{"compound": "orthorhombic CaNb2O4", "space_group": "Pbcm, orthorhombic", "method": "r2SCAN", "bulk modulus [GPa]": 160}
{"compound": "trigonal ordered TaGe0.25Si1.75", "space_group": "P3_212, trigonal", "system": "start: r²SCAN", "method": "G0W0 from r2SCAN", "lifetime of electrons at 2 eV by G0W0 [fs]": 16.6, "inelastic mean free path of electrons at 2 eV by G0W0 [nm]": 4.9, "lifetime of holes at 2 eV by G0W0 [fs]": 15.2, "inelastic mean free path of holes at 2 eV by G0W0 [nm]": 4.4, "inelastic mean free path of electrons at 5 eV by G0W0 [nm]": 0.9}
{"compound": "Os3Al2Ge3", "space_group": "P-4n2", "method": "r2SCAN", "net magnetic moment [μB per atom]": 0.00}
{"compound": "monoclinic SrBi2O4", "space_group": "C2/m, monoclinic", "method": "r2SCAN with the gap of HSE06, with independent particles", "film's extinction coefficient k at 193 nm": 0.97, "film's refractive index n at 193 nm": 2.10}
{"compound": "tetragonal InGeTe2", "space_group": "P4/mmm, tetragonal", "method": "PBEsol", "formation energy [eV per atom]": -0.16}
{"compound": "trigonal GaGeCN", "space_group": "P3m1, trigonal", "method": "HSE06", "theoretical band gap [eV]": 3.09}
{"compound": "MnWO4", "space_group": "P2/c", "experiment": "density 7.15 g/cm³ (huebnerite)", "method": "r2SCAN+U", "density [g/cm³]": 7.22, "energy above competing phases [meV/atom]": -96}
{"compound": "tetragonal Pt2ThS4", "space_group": "I4_1/a, tetragonal", "method": "HSE06", "theoretical least direct gap [eV]": 2.03}
{"compound": "Cs6Rb2HfSnO8", "space_group": "P1", "method": "r2SCAN", "bulk modulus [GPa]": 22}
{"compound": "monoclinic Ba8Pd3Pt2", "space_group": "C2/m, monoclinic", "method": "r2SCAN", "bulk modulus [GPa]": 19}
{"compound": "tetragonal lithium metaborate (LiBO2)", "space_group": "I-42d, tetragonal", "method": "an optimally tuned hybrid (PBE-based)", "theoretical excess of the least direct gap over the band gap, by the optimally tuned hybrid [eV]": 0.05, "tuned share of exact exchange at short range [%]": 35.9, "spread of the Wannier function that it's tuned on [Å²]": 1.82}
{"compound": "monoclinic TiTaO3N", "space_group": "P2_1, monoclinic", "system": "(20-1) facet", "method": "r2SCAN", "surface energy [J/m²]": 1.49}